Calculated properties

Q: What does r²SCAN give for W on the Si site (WSi) in 3C-SiC (neutral, 2 unpaired electrons)?
A: The W off-centering distance d_off is 0.00 Å.